We ran MS0 on the BeZnS₂ (110) surface (I4̄2d, tetragonal) (3.6-Å-thick slab) and found that its E_vac − E_CBM is 2.5 eV.